Computed values

With HSE06@PBE, we obtain for Ba2HfZrO6 (barium hafnium zirconium oxide) (space group P4/mmm, tetragonal) (at 1.5 GPa) a calculated minimum direct energy gap of 5.406 eV.